Calculated properties

Mg diffusion along the Rh(111)/Al-terminated α-Al2O3(0001) coincidence interface, 3:1 lattice match, 30° rotation, strains of -2.2% and -2.2% in Al2O3 by RPBE (remark: the same calculation in r2SCAN missed its lab check; an idealized interface; the cell's two interfaces act on each other across the thin layer) => diffusion barrier of the Mg_RhV_Rh pair along [-101] 1.61 eV, diffusion barrier of the Mg_RhV_Rh pair along [1-21] 1.61 eV, migration energy of the Mg interstitial or interstitialcy along [-101] 1.19 eV, migration energy of the Mg interstitial or interstitialcy along [1-21] 1.19 eV